Computed values

At the PBE level, BaCaHf2O6 (P4mm, no. 99) shows a volume of 14.5 Å³/atom.

According to PW91, Ru6Ge2Si (P-6, no. 174) has a density of states within about 0.2 eV of the Fermi level of 0.835 states/eV per atom.

At the TPSS level, SrAl2Si2 (P-3m1, no. 164) (at 2 GPa) shows a density of states within about 0.2 eV of the Fermi level of 0.136 states/eV per atom.

At the LDA level, LaAgO2 (P63/mmc, no. 194) (at 5 GPa) shows a calculated band gap of 2.89 eV.